Computed values

Q: What does mBEEF give for a Zn_Ge center (site 1 of 2) in Ti2Ge (P31m) (substituted fraction x = 1/9)?
A: The DOS within ~0.4 eV of E_F is 0.770 states/eV per atom.